First-principles data

With r2SCAN molecular dynamics, we obtain for one impact of a neutral 25 eV Kr atom on clean TiN(100) surface (normal impact, line of incidence missing the top N by 1.08 Å and the Ti 0.2 Å below the top by 1.12 Å, substrate at 0 K, z measured downward from the highest host atom, z < 0 above) (remark: one trajectory, not a mean) a nearest-neighbor distance of the projectile at t = 51.3 fs of 2.06 angstrom, a nearest-neighbor distance of the projectile at t = 92.9 fs of 2.51 angstrom, a nearest-neighbor distance of the projectile at t = 157.5 fs of 2.47 angstrom, a nearest-neighbor distance of the projectile at t = 174.3 fs of 2.72 angstrom, a nearest-neighbor distance of the projectile at t = 190.5 fs of 3.10 angstrom and a nearest-neighbor distance of the projectile at t = 219 fs of 4.05 angstrom.

With r2SCAN molecular dynamics, we obtain for one impact of a neutral 25 eV Ar atom on initially bare monoclinic HfO2(-111), after adding 10.7 HCl per nm² (incident along the normal, on a line that passes 1.65 Å from Cl 1.4 Å below the top and 0.67 Å from H 4.0 Å below the top, slab at 0 K, depths below the host's highest atom, negative above it) (remark: one trajectory, not a mean) a nearest-neighbor distance of the projectile at t = 36.9 fs of 2.86 angstrom, a nearest-neighbor distance of the projectile at t = 42.9 fs of 2.45 angstrom, a nearest-neighbor distance of the projectile at t = 79.1 fs of 1.85 angstrom, a nearest-neighbor distance of the projectile at t = 183.7 fs of 1.98 angstrom, a nearest-neighbor distance of the projectile at t = 365.9 fs of 2.92 angstrom and a nearest-neighbor distance of the projectile at t = 504 fs of 3.68 angstrom.

Calculations on one impact of a neutral 50 eV Ar atom on rearranged form of bare β-Si3N4(0001) (incident at 75° from the normal, on a line that passes 1.55 Å from N 0.5 Å below the top and 1.64 Å from Si 0.9 Å below the top, slab at 0 K, depths below the host's highest atom, negative above it) with r2SCAN molecular dynamics (remark: one trajectory, not a mean) yield a nearest-neighbor distance of the projectile at t = 0.8 fs of 3.57 angstrom, a nearest-neighbor distance of the projectile at t = 5 fs of 3.44 angstrom, a nearest-neighbor distance of the projectile at t = 9.2 fs of 3.39 angstrom, a nearest-neighbor distance of the projectile at t = 13.4 fs of 3.34 angstrom, a nearest-neighbor distance of the projectile at t = 17.6 fs of 3.42 angstrom and a nearest-neighbor distance of the projectile at t = 21.7 fs of 3.35 angstrom.

With r2SCAN molecular dynamics, we obtain for one impact of a neutral 50 eV Ar atom on bare Mo(110) (incident at 55° from the normal, on a line that passes 1.28 Å from Mo at the top and 1.59 Å from Mo at the top, slab at 0 K, depths below the host's highest atom, negative above it) (remark: one trajectory, not a mean) a nearest-neighbor distance of the projectile at t = 104.7 fs of 4.51 angstrom.

With r2SCAN molecular dynamics, we obtain for one impact of a neutral 25 eV Ar atom on p(2×2) asymmetric-dimer model of clean Si(100) (incidence angle 75° to the normal, impact parameters 0.90 Å (Si, at the top) and 1.96 Å (Si, 0.7 Å below the top), 0 K, depth zero at the highest host atom, positive inward, negative outward) (remark: one trajectory, not a mean) a nearest-neighbor distance of the projectile at t = 36.9 fs of 3.11 angstrom, a nearest-neighbor distance of the projectile at t = 42.9 fs of 3.22 angstrom, a nearest-neighbor distance of the projectile at t = 66.8 fs of 2.75 angstrom, a nearest-neighbor distance of the projectile at t = 86.7 fs of 1.85 angstrom, a nearest-neighbor distance of the projectile at t = 92.1 fs of 1.98 angstrom and a nearest-neighbor distance of the projectile at t = 125.5 fs of 3.01 angstrom.

Calculations on one impact of a neutral 50 eV Ar atom on bare Ru(0001) slab (θi = 0° from the normal, aim point 0.1 Å off the center of the widest top-layer gap, impact parameter b = 1.46 Å (top Ru) and 1.58 Å (top Ru), T_slab = 0 K, depth = 0 at the topmost host atom, positive downward) with r2SCAN molecular dynamics (remark: one trajectory, not a mean) yield a nearest-neighbor distance of the projectile at t = 28.8 fs of 1.66 angstrom, a nearest-neighbor distance of the projectile at t = 38.7 fs of 1.52 angstrom, a nearest-neighbor distance of the projectile at t = 59.6 fs of 2.49 angstrom, a nearest-neighbor distance of the projectile at t = 87.7 fs of 2.87 angstrom, a nearest-neighbor distance of the projectile at t = 114 fs of 3.44 angstrom and a nearest-neighbor distance of the projectile at t = 140.1 fs of 4.31 angstrom.

Calculations on one impact of a neutral 25 eV Cl atom on freestanding monolayer h-BN (at normal incidence onto a 0 K slab, trajectory passing 0.71 Å from B and 0.73 Å from N, both at the top, depths measured from the host's highest atom, positive downward, negative above) with r2SCAN molecular dynamics (remark: one trajectory, not a mean) yield a nearest-neighbor distance of the projectile at t = 0.8 fs of 3.48 angstrom, a nearest-neighbor distance of the projectile at t = 6.1 fs of 2.87 angstrom, a nearest-neighbor distance of the projectile at t = 11.5 fs of 2.26 angstrom, a nearest-neighbor distance of the projectile at t = 16.9 fs of 1.68 angstrom, a nearest-neighbor distance of the projectile at t = 22 fs of 1.38 angstrom and a nearest-neighbor distance of the projectile at t = 25.2 fs of 1.49 angstrom.

With r2SCAN molecular dynamics, we obtain for one impact of a neutral 35 eV Ar atom on monolayer of WSe2 (incident along the normal, aimed at a point 0.1 Å from the middle of the widest gap between the top atoms, on a line that passes 1.81 Å from Se at the top and 1.94 Å from Se at the top, slab at 0 K, depths below the host's highest atom, negative above it) (remark: one trajectory, not a mean) a nearest-neighbor distance of the projectile at t = 28.4 fs of 1.96 angstrom, a nearest-neighbor distance of the projectile at t = 36.9 fs of 2.14 angstrom, a nearest-neighbor distance of the projectile at t = 83.9 fs of 2.34 angstrom, a nearest-neighbor distance of the projectile at t = 186 fs of 2.81 angstrom, a nearest-neighbor distance of the projectile at t = 237.3 fs of 2.74 angstrom and a nearest-neighbor distance of the projectile at t = 265.1 fs of 4.10 angstrom.

Calculations on one impact of a neutral 35 eV Ar atom on Cl-terminated Si0.5Ge0.5(100)-(2×1) (one Cl per dimer atom) (along the surface normal, aimed 0.1 Å off the outermost atom (Cl), line of flight 0.10 Å from Cl located 2.0 Å above the top and 0.75 Å from Ge at the top, substrate at 0 K, depths positive below the host's highest atom, negative above) with r2SCAN molecular dynamics (remark: one trajectory, not a mean) yield a nearest-neighbor distance of the projectile at t = 53.5 fs of 3.38 angstrom, a nearest-neighbor distance of the projectile at t = 75.4 fs of 3.74 angstrom, a nearest-neighbor distance of the projectile at t = 99.5 fs of 3.84 angstrom and a nearest-neighbor distance of the projectile at t = 123.8 fs of 4.07 angstrom.

With r2SCAN molecular dynamics, we obtain for one impact of a neutral 25 eV H atom on bare MgO(100) (incident along the normal, on a line that passes 1.09 Å from O at the top and 1.11 Å from Mg at the top, slab at 0 K, depths below the host's highest atom, negative above it) (remark: one trajectory, not a mean) a nearest-neighbor distance of the projectile at t = 5.8 fs of 1.07 angstrom, a nearest-neighbor distance of the projectile at t = 6.7 fs of 1.12 angstrom, a nearest-neighbor distance of the projectile at t = 13.2 fs of 1.61 angstrom, a nearest-neighbor distance of the projectile at t = 18.4 fs of 0.80 angstrom, a nearest-neighbor distance of the projectile at t = 20.2 fs of 1.24 angstrom and a nearest-neighbor distance of the projectile at t = 27.8 fs of 1.48 angstrom.

With r2SCAN molecular dynamics, we obtain for one impact of a neutral 35 eV Ar atom on clean amorphous Al2O3 surface (perpendicular incidence, impact site 0.1 Å from the centre of the largest hollow among the top atoms, path missing O (1.6 Å below the top) by 0.60 Å and Al (1.7 Å below the top) by 1.78 Å, slab temperature 0 K, depth origin at the host's highest atom, increasing downward) (remark: one trajectory, not a mean; a learned potential made the glass) a nearest-neighbor distance of the projectile at t = 1 fs of 3.35 angstrom, a nearest-neighbor distance of the projectile at t = 6 fs of 2.71 angstrom, a nearest-neighbor distance of the projectile at t = 11 fs of 2.11 angstrom, a nearest-neighbor distance of the projectile at t = 16.1 fs of 1.65 angstrom, a nearest-neighbor distance of the projectile at t = 18.3 fs of 1.59 angstrom and a nearest-neighbor distance of the projectile at t = 23 fs of 1.77 angstrom.